formula; symmetry; method; remark; mixing energy relative to BeHF and MgHF in the I212121 structure [meV/atom]
MgBeH2F2; C2; rev-vdW-DF2; doubtful: it includes the strain energy of another functional's geometry; -7.518